With r2SCAN, we obtain for Ge_P in Al2NP in Cm, No. 8 ((10-10) biaxial strain ε_∥ = -2.25% (ordered-cell indexing), 1 of 8 sublattice sites) a calculated gap between filled and empty levels of 0.000 eV. With HSE06, we obtain for As substituting for Sn (site 3 of 4) in SiSn in Pmm2 (25% As) a calculated gap between filled and empty levels of 0.000 eV. With PBE, we obtain for As_Se in PtSeTe in P3m1, No. 156 (1-in-9 replacement) (remark: doubtful: it includes the strain energy of another functional's geometry) a substitution energy of 0.18 eV. Calculations on a Ga2AlAs3(11-20) slab in P3m1, No. 156 (film thickness 6.1 Å) with PBE yield a surface energy of 0.65 J/m2. With HSE06, we obtain for a 2D slab of ordered Zn0.5Hg0.5TiO2Cl2 (remark: doubtful: it includes the strain energy of another functional's geometry) an energy of mixing from ZnTiO2Cl2 and HgTiO2Cl2 as such sheets of 5.443 meV/atom. With r2SCAN+D3(BJ), we obtain for Pb substituting for Al in α-LiAlO2 in R-3m (under -0.75% of biaxial strain in the (0001) plane ({111} on the underlying cubic axes), 1 in 7) a net spin moment of the cell of 1 μB and a largest spin moment on one atom of 0.264 μB. Calculations on ordered Sn0.5Si0.25Ge0.25O2 in P1, No. 1 with LDA yield a formation energy of -1.97 eV/atom. With PET-OMat-S (machine-learned potential), we obtain for BaHfSbBi in R3m, No. 160 a bulk modulus of 47 GPa.